Calculated properties

1. the reaction Ru(Me-amd)(CO)* → Ru(Me-amd)* + CO* on Ru(0001), Me-amd: N,N'-dimethylacetamidinate: optB88-vdW//rev-vdW-DF2 (remark: this method puts whole depositions too far uphill) reaction energy (each species adsorbed separately) 0.29 eV
2. surface reaction SiCl4* → SiCl3* + Cl* on the Si-terminated MnP-type RhSi(011) surface (axes b < a < c): RPBE//rev-vdW-DF2 (remark: the reactant is unbound in this method, so this means little) activation barrier from the adsorbed reactant 1.16 eV
3. pseudomorphic Ru on clean TiN(100): DFT (PBEsol) (remark: the same calculation in r2SCAN+rVV10 missed its lab check on wetting) energy per atom to add monolayer 1 from the unstrained bulk metal (negative if it wets) 1.75 eV, energy per atom to add monolayer 2 from the unstrained bulk metal 0.08 eV, energy per atom to add monolayer 3 from the unstrained bulk metal 0.60 eV, change in surface energy from the first monolayer, against the bulk metal 3.14 J/m², binding energy per atom of the first monolayer against free atoms (positive if bound) 6.02 eV
4. gas-phase reaction Al(CH3CH(CH2)CH3)2(acac) → Al(CH3CH(CH2)CH3)(acac)(CH3) + CH3CHCH2, acac: acetylacetonate: r²SCAN-D4//PBE0-D3(BJ) (remark: the same calculation in ωB97M-V missed its lab check on main-group barriers) activation enthalpy at 298 K (one step) 221.1 kJ/mol
5. bixbyite diindium trioxide, carbon at the oxygen position paired with nitrogen at the oxygen position, charge +3, atom: In with 3 O at 2.16 to 2.34 Å and 1 N at 2.24 Å, 1.6 Å from the defect: HSE06 ΔSCF on r²SCAN geometries (remark: such values missed their lab check, which had only other elements) core-level In 3d binding-energy shift (relative to the same site in the perfect crystal) 0.76 eV, core-level In 3d binding-energy shift (relative to the mean over In's sites in the perfect crystal) 0.78 eV
6. glassy Ga2O3, O atom (bonded to 3 Ga; 2.43 Å from the defect) at interstitial H (charge -1; as H on metal; nearest metals Ga at 1.5 Å, Ga at 1.9 Å, Ga at 2.9 Å, Ga at 3.2 Å and Ga at 3.3 Å): r2SCAN meta-GGA (remark: not checked against measurements; a learned potential made the glass; usually not the lowest form at this charge; without the cell's charged background, about 0.2 eV higher per unit of positive charge; with the core hole its sign may differ) initial-state O 1s binding-energy shift (relative to its element's mean in the defect-free film) -0.53 eV, initial-state O 1s binding-energy shift (relative to the same atom without the defect) -0.55 eV
7. baddeleyite (zirconium(IV) oxide), lanthanum at the zirconium position, charge +1, spin 1, about C1 symmetry, nucleus: O with 2 Zr at 2.05 to 2.24 Å, 1 O at 2.29 Å and 1 La at 2.36 Å, with the most spin, mean of 2 alike: HSE06 hybrid DFT (remark: a lower, rearranged state exists) net p spin on the atom (in its PAW sphere) 0.428 electrons
8. monoclinic Pd2PbBi [Cm], r2SCAN structure, axes c < a < b: HSE06 + Boltzmann transport with a constant mean free path (remark: not checked against measurements) transverse orbital magnetoresistance Δρ/ρ (averaged over three axes, with field times mean free path at 100 T nm) 2.7 %, transverse orbital magnetoresistance Δρ/ρ (averaged over three axes, with field times mean free path at 1000 T nm) 54 %, longitudinal orbital magnetoresistance Δρ/ρ (averaged over three axes, with field times mean free path at 100 T nm) 1.3 %, longitudinal orbital magnetoresistance Δρ/ρ (averaged over three axes, with field times mean free path at 1000 T nm) 25 %